Calculated properties

RPBE-D3//r²SCAN+rVV10 predicts that HCOOH adsorbed on bare GaN(10-10) (coverage 1.01 per nm², reacted: split into CHO2 (on Ga) and H (on N), 1 O-H bond opened) (remark: not checked against measurements; other products may be lower) has an adsorption energy with surface reaction, referenced to the gas-phase molecule (exothermic negative) of -2.76 eV.
r²SCAN+rVV10 predicts that AlMe2(OiPr) adsorbed on fluorinated bixbyite In2O3(111), with 3.4 bridging F per nm² (coverage 0.56 per nm², reacted: split into AlC4H10O (on F, In and O) and CH3 (on O), 1 Al-C bond opened) (remark: not checked against measurements; electrons probably enter the slab's conduction band, so it's sensitive to the cell and method; counts from the monomer, though the vapour can be largely dimers; other products may be lower) has an adsorption energy with surface reaction, referenced to the gas-phase molecule (exothermic negative) of -3.33 eV.